First-principles data

Within r²SCAN + spin-orbit coupling + Boltzmann transport with a constant mean free path, BaCu₄As₂ (barium copper arsenide) (R3̄m) (r2SCAN structure) (remark: not checked against measurements) is found to have a transverse orbital magnetoresistance Δρ/ρ (averaged over three axes, with field times mean free path at 100 T nm) of 1.1 %, a transverse orbital magnetoresistance Δρ/ρ (averaged over three axes, with field times mean free path at 1000 T nm) of 42 %, a longitudinal orbital magnetoresistance Δρ/ρ (averaged over three axes, with field times mean free path at 100 T nm) of 0.43 % and a longitudinal orbital magnetoresistance Δρ/ρ (averaged over three axes, with field times mean free path at 1000 T nm) of 13 %.